r2SCAN+U predicts that MnVO3 (P-1) has a hole mass (at 15° from [10−1]) of 6.1 m_e, a hole mass (at 20° from the normal to the ac plane) of 15 m_e and a hole mass (at 15° from [101]) of 26 m_e.

r2SCAN+rVV10 gives K2HfTeSe2 (Cmcm) a hole mass (along b) of 0.42 m_e, a hole mass (along c) of 0.67 m_e and a hole mass (along a) of 4.4 m_e.

r²SCAN predicts that GaGd4S9Sb (Aea2, #41) has a hole mass (along a) of 2.2 m_e, a hole mass (along b) of 3.0 m_e and a hole mass (along c) of 8.2 m_e.

r²SCAN gives K2Mo2O11Se2 (Pnma, #62) a hole mass (along b) of 5.3 m_e, a hole mass (along a) of 6.0 m_e and a hole mass (along c) of 7.0 m_e.

r2SCAN+U+rVV10 predicts that CuNi2Br6 (P-1) has a hole mass (at 2° from the normal to the bc plane) of 0.70 m_e, a hole mass (at 18° from the normal to the ac plane) of 5.1 m_e and a hole mass (at 10° from c) of 7.2 m_e.

r2SCAN+rVV10 gives Rb2CdThS4 (rubidium cadmium thorium sulfide) (P2/m, #10) a hole mass (along b) of 0.48 m_e, a hole mass (at 7° from the normal to the bc plane) of 2.0 m_e and a hole mass (at 7° from c) of 5.7 m_e.

r2SCAN+rVV10 gives Mn4In4Se5S5 (Cm) a hole mass (along b) of 0.45 m_e and a hole mass (along c) of 3.1 m_e.

r2SCAN+rVV10 predicts that C12H22CoO6 (P-1) has a hole mass (along a) of 21 m_e.

r2SCAN+rVV10 gives SnS2 (R-3m) a hole mass (in the ab plane) of 1.5 m_e and a hole mass (along c) of 0.56 m_e.

r²SCAN gives KAl(SO4)2 (C2/m) a hole mass (along b) of 1.4 m_e, a hole mass (at 11° from [10−1]) of 3.8 m_e and a hole mass (at 10° from [101]) of 32 m_e.

r2SCAN+rVV10 gives C4H5N3I2 (P-1) a hole mass (at 10° from [10−1]) of 1.9 m_e, a hole mass (at 19° from b) of 6.0 m_e and a hole mass (at 13° from [1−11]) of 19 m_e.

r²SCAN predicts that SnV4O12 (tin vanadium oxide) (C2, #5) has a hole mass (at 19° from the normal to the bc plane) of 5.2 m_e, a hole mass (along b) of 10 m_e and a hole mass (at 19° from c) of 22 m_e.

r2SCAN+U predicts that MgFeSnO4 (magnesium iron tin oxide) (Imma, #74) has a hole mass (along c) of 7.1 m_e and a hole mass (along b) of 20 m_e.

r2SCAN+rVV10 predicts that C5H12ClNO (P21/c) has a hole mass (along b) of 5.5 m_e, a hole mass (at 2° from the normal to the bc plane) of 6.4 m_e and a hole mass (at 2° from c) of 49 m_e.

r2SCAN+U gives Ca2InMoO6 (calcium indium molybdenum oxide) (P21/c, #14) a hole mass (along b) of 5.7 m_e, a hole mass (at 20° from [101]) of 9.3 m_e and a hole mass (at 15° from [10−1]) of 20 m_e.

r2SCAN+U+rVV10 gives CsMnInBr4 (cesium manganese indium bromide) (P21/m, #11) a hole mass (at 2° from a) of 0.45 m_e, a hole mass (at 2° from the normal to the ab plane) of 2.1 m_e and a hole mass (along b) of 7.8 m_e.

r2SCAN+U gives Sr5Fe4WO15 (strontium iron tungsten oxide) (C2/m, #12) a hole mass (at 5° from a) of 0.48 m_e, a hole mass (along b) of 1.2 m_e and a hole mass (at 5° from the normal to the ab plane) of 3.1 m_e.

r2SCAN+rVV10 predicts that Tl3PrY2Se6 (thallium praseodymium yttrium selenide) (C2/m, #12) has a hole mass (normal to the ab plane) of 0.18 m_e, a hole mass (along a) of 0.42 m_e and a hole mass (along b) of 0.42 m_e.

r2SCAN+rVV10 gives Ga4Sb2SnTe (I-42m, #121) a hole mass (in the ab plane) of 0.31 m_e and a hole mass (along c) of 0.32 m_e.

r2SCAN+rVV10 predicts that LaGdH2I4 (P-6m2) has a hole mass (in the ab plane) of 1.6 m_e.

r2SCAN+U predicts that CaCoF4 (I4/mcm) has a hole mass (in the ab plane) of 19 m_e.

r²SCAN predicts that MgO10P2Ti2 (Fdd2, #43) has a hole mass (along c) of 1.5 m_e and a hole mass (along a) of 5.9 m_e.

r2SCAN+rVV10 predicts that K3Nd3PaS8 (potassium neodymium protactinium sulfide) (R-3m, #166) has a hole mass (in the ab plane) of 32 m_e.

r2SCAN+rVV10 gives RbTl2Br3 (rubidium thallium bromide) (Immm, #71) a hole mass (along b) of 0.41 m_e, a hole mass (along a) of 1.6 m_e and a hole mass (along c) of 3.3 m_e.